Calculated properties

Q: What does r2SCAN give for Zn$_{2}$Al in P$\bar{3}$m1, trigonal?
A: The L* value is 92, the a* value is 2, the CIELAB b* is -2 and the CIE 1976 a,b chroma is 3.

Q: What does r2SCAN give for Sc3NiAl2 in P4/mmm?
A: The L* value is 77, the a* value is -2, the CIELAB b* is 4 and the CIE 1976 a,b chroma is 4.

Q: What does r2SCAN give for CuZnGaF$_{6}$ in P$\bar{3}$1c, trigonal?
A: The L* value is 28, the a* value is 1, the CIELAB b* is 1 and the CIE 1976 a,b chroma is 2.

Q: What does r2SCAN give for LaScS$_{2}$ in R3m, rhombohedral?
A: The L* value is 63, the a* value is 18, the CIELAB b* is 29 and the CIE 1976 a,b chroma is 34.

Task: estimate the r2SCAN result for PdPtSb$_{4}$ in P2$_{1}$/c, monoclinic.
Answer: L* value 82, a* value 0.00, CIELAB b* 0.00 and CIE 1976 a,b chroma 0.00

Q: What does r2SCAN give for V$_{3}$W$_{2}$Cr$_{4}$ in P$\bar{3}$m1, trigonal?
A: The L* value is 81, the a* value is 0.00, the CIELAB b* is 0.00 and the CIE 1976 a,b chroma is 1.

Q: What does r2SCAN give for Ca$_{2}$Ag$_{2}$Au$_{15}$ in R$\bar{3}$m, rhombohedral?
A: The L* value is 83, the a* value is 8, the CIELAB b* is 17 and the CIE 1976 a,b chroma is 18.

Q: What does r2SCAN give for Sc$_{6}$SiAs$_{2}$Se$_{3}$ in C2/m, monoclinic?
A: The L* value is 66, the a* value is 1, the CIELAB b* is 2 and the CIE 1976 a,b chroma is 2.

Task: estimate the r2SCAN result for Ca$_{2}$RuGaN in P4/mmm, tetragonal.
Answer: L* value 86, a* value -1, CIELAB b* 0.00 and CIE 1976 a,b chroma 2

Q: What does r²SCAN+rVV10 give for Ga1 La4 P1 S2 in P2/m?
A: The L* value is 59, the a* value is 3, the CIELAB b* is -1 and the CIE 1976 a,b chroma is 3.

Q: What does r²SCAN+rVV10 give for InTe$_{3}$ in Cmcm, orthorhombic?
A: The L* value is 83, the a* value is 2, the CIELAB b* is 5 and the CIE 1976 a,b chroma is 6.

Task: estimate the r2SCAN result for Ca$_{2}$Pt$_{3}$CuAl$_{4}$ in P$\bar{4}$m2, tetragonal.
Answer: L* value 87, a* value 1, CIELAB b* 3 and CIE 1976 a,b chroma 4